Simulation summary

Task: estimate the r²SCAN+rVV10 result for a Li_Ge center in Ge4SSe3 in P-1, triclinic (ordered alloy, Wyckoff 2i, site coordination 1 S + 2 Se, d_avg = 2.53 Å).
Answer: Bader charge of the Li atom (defect charge -1) 0.89 e

Task: estimate the r²SCAN+rVV10 result for a Li_i center in zincblende CdTe.
Answer: Bader charge of the Li atom (defect charge +1) 0.89 e

Task: estimate the r2SCAN meta-GGA result for a Li_i center in MgSe8Zn7 in F-43m, cubic (chemically ordered alloy).
Answer: Bader charge of the Li atom (defect charge +1) 0.87 e